DFT results

r2SCAN+rVV10 gives orthorhombic Fr₂CdSnPo₄ [Fddd] a density ρ of 7.02 g/cc and a decomposition energy (negative if stable) of 0 meV/atom.